DFT results

Task: estimate the PBEsol ΔSCF on r2SCAN geometries result for Pt on Hf's site in HfZrO4 (Pc) (polar orthorhombic phase, Hf and Zr in alternate (001) planes, charge -4, atom: Pt with 3 O at 2.03 to 2.40 Å, 1 Hf at 2.61 Å and 2 Zr at 2.73 to 2.89 Å, part of the defect) (remark: such values missed their lab check, which had only other elements).
Answer: core-level Pt 4f binding-energy shift (relative to Pt on Hf's site at charge -2) -1.87 eV